Simulation summary

TaNi2ScO6 (R3, #146) by r²SCAN -> bulk modulus 193 GPa
Ga2Al4AsSb5 (P3m1) by PET-OMAD-S (machine-learned potential) -> bulk modulus 52 GPa
Pb3Pt2 (P-3m1, #164), cell parameters taken from Pt2In3 by GGA-PBEsol -> bulk modulus 201 GPa
AlSH (P-6m2, #187) by PET-OMAD-S (machine-learned potential) -> bulk modulus 96 GPa
HCl (Pnma, #62), 1.5 GPa by rev-vdW-DF2 -> bulk modulus 15 GPa [experimental value: HCl (solid) at ambient pressure: bulk modulus 0.79 GPa]
Sr3SnGe5P6 (Cm) by PET-OMat-S (machine-learned potential) -> bulk modulus 44 GPa
V3W2Al (P4/mmm) by HSE06 -> bulk modulus 221 GPa
RhZr (Pm-3m, #221) by r²SCAN -> bulk modulus 175 GPa
Cu2Nb (P6/mmm, #191) by HSE06 -> bulk modulus 171 GPa
Ga10Ni2NbTaTi2 (I4/mmm, #139) by GGA-PBEsol -> bulk modulus 123 GPa
CaSn2S3 (P-3m1) by GGA-PBEsol -> bulk modulus 61 GPa
Cd2Cu2Ba2O5 (C2/m, #12) by r²SCAN -> bulk modulus 86 GPa
In2Rh (I4/mcm, #140) by BLYP -> bulk modulus 50 GPa
Pt2PdFe2Mn (P4mm, #99), cell parameters taken from MnFe2PdNi2 by r²SCAN -> bulk modulus 344 GPa
InGa4Al2Sb7 (R3m) by MACE-MPA-0 (machine-learned potential) -> bulk modulus 48 GPa
PbPt7 (Fm-3m, #225), cell parameters taken from Pt7Ge by PET-OMAD-S (machine-learned potential) -> bulk modulus 326 GPa